Calculated properties

* the gas-phase oxidative addition RhCl3 + Cl2 → RhCl5: ωB97X-D3(BJ) (remark: the path may end in a higher isomer of the product) d(Cl–Cl) of the cleaved bond in the product 4.46 Å, bond order (Mayer) of the cleaved chlorine–chlorine bond in the reaction product 0.10, product Rh-Cl bond length, shorter new bond 2.18 Å, Rh-Cl Mayer bond order of the shorter new bond in the product 1.05, longer new Rh-Cl bond length in the product 2.34 Å, Mayer bond order of the longer newly formed Rh-Cl bond in the product 0.63
* gas-phase oxidative addition Ir(EtCp) + Cl2 → Ir(EtCp)Cl2: ωB97X-D3(BJ) d(Cl–Cl) of the cleaved bond in the product 3.22 Å, bond order (Mayer) of the cleaved chlorine–chlorine bond in the reaction product 0.00, length of the newly formed Ir–Cl bond in the product 2.28 Å, partial charge on the product's iridium atom (Hirshfeld scheme) 0.23 e